Relaxed structures from a DFT study of the gas-phase ligand exchange SiF(CH3)3 + Al(CH3)3 → Si(CH3)4 + Al(CH3)2F

They can include metastable forms and fragments. Learned potentials proposed many of the starting structures.

The reactants' complex (1 Al, 6 C, 1 F, 18 H and 1 Si atoms, singlet), relaxed in ωB97X-D3(BJ):
27
pbc="F F F"
C 0.189 -2.351 -2.102
H 0.205 -3.15 -1.345
H -0.474 -2.671 -2.922
H 1.206 -2.241 -2.511
Si -0.413 -0.757 -1.375
C -2.053 -0.918 -0.534
H -2.827 -1.174 -1.276
H -2.344 0.022 -0.044
H -2.031 -1.711 0.229
C -0.319 0.665 -2.556
H -0.613 1.604 -2.064
H -0.996 0.493 -3.408
H 0.702 0.784 -2.95
F 0.697 -0.418 -0.173
Al 0.696 0.727 1.51
C -0.182 2.33 0.765
H 0.395 2.79 -0.057
H -0.269 3.102 1.551
H -1.208 2.154 0.396
C -0.373 -0.448 2.675
H -1.456 -0.418 2.463
H -0.251 -0.154 3.733
H -0.052 -1.504 2.61
C 2.637 0.796 1.795
H 3.173 1.245 0.941
H 2.888 1.407 2.681
H 3.072 -0.204 1.969
